First-principles data

atomic H adsorbed on Al/Ni-terminated NiAl(110) precovered with 12.8 Al per nm², 0.94 nm² of surface per periodic cell
functional: optB88-vdW//rev-vdW-DF2
remark: the same calculation in rev-vdW-DF2 missed its lab check on clean surfaces
formation energy E_f with respect to gaseous H2: -0.11 eV
change in adsorbate binding energy from the clean surface (positive = weakened, negative = strengthened): 0.14 eV

AlN(0001), with NH2 on three in four of the top Al atoms and NH3 on the rest, band of the wag of NH2 bonded to Al (mixed with the rock of NH2 bonded to Al; the 2nd highest in wavenumber of 3 such; 2 modes per cell), 1.0 nm² cell
functional: GGA-PBEsol
remark: not checked against measurements; the slab has an unscreened polarization field; rough, from few k-points
per-cell infrared absorption intensity summed over x and y in the surface plane: 420 km/mol

gas-phase electron-impact dissociative ionization NO + e⁻ → N⁺ + O + 2e⁻
functional: CCSD(T)//ωB97X-D3(BJ)
remark: not checked against measurements
0 K thermochemical limit for the reaction: 20.85 eV

aqueous [Cr(OH)2(H2O)4]⁺, octahedral, quartet
functional: B3LYP-D4/C-PCM with 12 explicit outer waters
mean Cr–OH bond distance: 1.935 angstrom
average chromium–water bond length: 2.046 angstrom
mean number of solute–H···OH₂ hydrogen bonds to the outer waters: 9.3
mean H-bond count with outer waters (solute as acceptor): 5

wurtzite GaN alloyed with Sc at 33.3% of cation sites, where Sc-containing and Sc-free basal cation planes alternate, Ga32Sc16N48 cell at zero stress, uniform ferroelectric switching through the h-BN-like structure
functional: LDA
remark: the same calculation in r2SCAN+rVV10 missed its lab check; real films switch at far lower fields
theoretical intrinsic coercivity from the steepest slope of the polarization-reversal path, forward: 22.2 MV/cm
backward-switching intrinsic Ec, from the steepest gradient of the energy–polarization path: 22.2 MV/cm

amorphous GaZnO_x (Ga/Zn = 1/5), Zn atom (bonded to 3 O; to 4 O without the defect; 2.48 Å from the defect) at an O vacancy (charge +2; the missing O was bonded to 4 Zn; nearest metals Zn at 2.4 Å, Zn at 2.5 Å, Zn at 2.5 Å, Zn at 2.7 Å and Zn at 3.6 Å)
functional: r²SCAN
remark: not checked against measurements; a learned potential made the glass; without the cell's charged background, about 0.2 eV higher per unit of positive charge; with the core hole its sign may differ
initial-state Zn 1s core-level shift (CLS) from the mean Zn binding energy in the defect-free film: 0.90 eV
initial-state ΔBE(Zn 1s) vs. the same atom without the defect: 1.08 eV

BHF2* on Mo(110)
functional: detailed balance with unit sticking on rev-vdW-DF2
remark: this method missed its lab check on binding energies
log10 k_des(200 °C) in s⁻¹: 4.7
log10 k_des(300 °C) in s⁻¹: 6.8
log10 k_des(400 °C) in s⁻¹: 8.2

gas-phase reaction Mo(MeCp)(CO)2(NO) → Mo(CO)2(NO) + MeCp
functional: r²SCAN-D4//PBE0-D3(BJ)
remark: not checked against measurements
BDE_298: 463.8 kJ/mol

gaseous FeCp2, name: bis(cyclopentadienyl)iron
functional: binary-encounter-Bethe (BEB) theory on Hartree-Fock orbitals with an ωB97M-V threshold
remark: not checked against measurements; its ionization threshold is unsure; Hartree-Fock's electronic state may differ from DFT's; may be too high, from the shift of the highest orbital
electron collisional ionisation rate coefficient in a Maxwellian plasma with kT_e = 2 eV: 4.8e-15 m³/s
electron collisional ionisation rate coefficient in a Maxwellian plasma with kT_e = 3 eV: 2e-14 m³/s
electron collisional ionisation rate coefficient in a Maxwellian plasma with kT_e = 5 eV: 7.4e-14 m³/s
electron collisional ionisation rate coefficient in a Maxwellian plasma with kT_e = 10 eV: 2.6e-13 m³/s

TS for gas-phase activation of NH3 by Ru(CO)4 via oxidative addition to form RuH(NH2)(CO)4, along the singlet reaction coordinate
functional: ωB97X-D3(BJ)
interatomic distance R(N-H) of the cleaving bond: 1.53 angstrom
MBO of the breaking N–H bond: 0.32
d(Ru–N) of the forming bond: 2.17 angstrom
forming-bond Ru-N Mayer BO: 0.53
d(Ru–H) of the forming bond: 1.65 angstrom
forming-bond Ru-H Mayer BO: 0.60

SiO2/Si(001) interface (model 2), Si dangling bond (backed by three Si, a centre of the Pb family) near the interface, 1.2 Å into the Si from interface 2, total charge 0, reaction: Si-H + H2O → Si-OH + H2
functional: r²SCAN+rVV10
remark: one path at one site in one model; not checked against measurements
energy of the final state relative to the initial state: -0.33 eV

monoclinic HfO2 (P2_1/c), H-N pair (H_i–N_O), O site in a shell of 3 Hf, mean radius 2.08 Å, charge states +3 and +2 with net moments of 1 μB and 0 μB respectively, the +2 state being metastable
functional: r²SCAN
remark: one charge is never the lowest (negative U); it has rearranged away from the named sites; the pair isn't bound at some charges; such barriers missed their lab check, and real ones can be far lower
classical barrier to electron trapping by the defect in charge state +3, from configuration-coordinate curves: 2.22 eV

2D heterojunction of monolayer PtSe2 and polar α-In2Se3-structured monolayer Ga2Se3, (1×1) on (1×1), polar sheet strained to be commensurate, its out-of-plane polarisation away from the PtSe2 stacked on its six-fold coordinated side
functional: optB86b-vdW
remark: not checked against measurements
valence band edge Ev relative to the vacuum above the top surface: -5.680 eV
conduction-band minimum (CBM) measured from the upper-surface vacuum level: -5.063 eV

gas-phase dissociation AlCl(NHtBu) → AlCl + NHtBu
functional: B2GP-PLYP-D3(BJ)//ωB97X-D3(BJ)
remark: not checked against measurements
energy required to break the bond at T = 0 K: 2.28 eV

reaction Al(CH3CH(CH3)O)(C2H5)* → Al(CH3CH(CH3)O)* + C2H5* on Al-terminated γ-TiAl(110)
functional: rev-vdW-DF2
remark: this method missed its lab check
Ea from the adsorbed reactant: 0.86 eV

intrinsic fault in the stacking of the (111) planes of a random zincblende Ga0.5In0.5Sb alloy, no segregation
functional: HSE06 on r²SCAN geometries
remark: the same calculation in r2SCAN missed its lab check
excess energy of the fault per unit area: 35.3 mJ/m²

bare anatase TiO2(101) slab, ordered monolayer of the sulfonic acid C8H18O3S (R-SO3H → RSO3* + H*, R = octyl, H* on a surface anion), molecules packed at 3.45 per nm², 2 to a cell
functional: optB88-vdW on rev-vdW-DF2 geometries
remark: this kind of calculation missed its lab check; such changes were mostly too negative
work function change upon coating (vacuum level shift, no band bending): -0.84 eV

HF/hydroxylated bixbyite Y2O3(111), bridging OH density 3.1 nm⁻², coverage 0.52 per nm², reacted: split into F (on Y) and H (on O), 1 F-H bond opened
functional: HSE06-D3//r²SCAN+rVV10
remark: not checked against measurements; other products may be lower
reaction energy for chemisorption from the gas, with reaction at the surface (negative = exothermic): -2.28 eV

2D SnSe (monolayer, SnS prototype), at -2% strain along the armchair axis with the other axis held, in a form with no polar shift, on the polar form's lattice
functional: LDA
remark: not checked against measurements; it has no polar well
energy relative to the polar phase: 0.00 meV per 4-atom cell

alpha-Al2O3 (R-3c), Cl migration by the vacancy mechanism, path: the lowest for long-range travel, on O's site, paired with a vacancy of O, charge +3
functional: r²SCAN
remark: a rival form or path lies close; the pair may not be bound; not checked against measurements
migration energy Em at ΔV/V0 = -1.5% (hydrostatic): 2.316 eV
migration energy Em at ΔV/V0 = +1.5% (hydrostatic): 2.102 eV
migration barrier Em (ε_biaxial = -2%, (001) plane): 2.824 eV
migration barrier Em (ε_biaxial = +2%, (001) plane): 1.647 eV
Em under [100] uniaxial stress at -1% strain (most favourable orientation): 2.335 eV
Em under [100] uniaxial stress at +1% strain (most favourable orientation): 2.112 eV

formation of HBr* and OH* from H2O* and Br* on the (001) facet of β-Mo2N terminated by both molybdenum and nitrogen
functional: harmonic transition-state theory on rev-vdW-DF2
remark: this method missed its lab check on barriers; only an estimate, as no saddle converged
log10 of the forward rate constant in site⁻¹ s⁻¹ at 200 °C and unit coverages: -2.8
log10 of the forward rate constant in site⁻¹ s⁻¹ at 300 °C and unit coverages: -0.1
log10 of the forward rate constant in site⁻¹ s⁻¹ at 400 °C and unit coverages: 1.8

nitrogen vacancy (V_N) in the vicinity of the SiO2/GaN(1-100) interface, depth 1.8 Å in GaN from interface 2, 4 Ga nearest neighbours
functional: HSE06
remark: one site in one model
net spin moment, q = -1: 0.00 μB
R_min(Ga-Ga) across the vacancy (charge -1): 2.55 angstrom

clean (010)-oriented NiSi surface (Pnma convention, b shorter than a and c), Ge atom (bonded to 3 H, and to 2 Ni of the surface) of intact adsorbed GeH4, 0.89 nm⁻² coverage
functional: RPBE ΔSCF on r²SCAN+rVV10 geometries
remark: its lab check passed, but had no case like this; the thin slab distorts; the surface is metastable, as it has a lower form; partly dissociated, with a bond stretched by over 18%; a 3p hole stands in for the 3d one; at best metastable, as a reacted form is lower
germanium 3d5/2 electron binding energy below the Fermi level after calibration against a single experimental peak: 29.94 eV

cubic In2O3, Ta incorporated on the In sublattice (Ta_In), 24d site, 6-fold O coordination, mean distance 2.19 Å
functional: r²SCAN
nearest-neighbor Ta-O distance (charge state +2): 1.97 angstrom
Ta off-site displacement, q = +2: 0.01 angstrom